First-principles data

[r2SCAN+rVV10//rev-vdW-DF2] NH3* dissociation to NH2* + H* on N(CH3)2/Mo(110) with 2.7 N(CH3)2 species/nm², slab area 1.12 × 10⁻¹⁴ cm² per cell (remark: not checked against measurements): reaction energy for separately adsorbed reactants and products = -1.20 eV
[rev-vdW-DF2//r2SCAN+rVV10] bare Ru(0001), reaction Ru(tmm)(CO)3 → Ru(tmm)(CO)2* + CO* (Ru(tmm)(CO)3 = tricarbonyl(trimethylenemethane)ruthenium) at a full inhibitor layer of acetylacetone (enol) (bound by Hacac → C5H7O2* + ½ H2; 2.5 per nm²), 1.57 nm² cell (remark: not checked against measurements; the inhibitors move aside, over an unknown barrier): adsorbed-product state energy with respect to the isolated reactants = -2.07 eV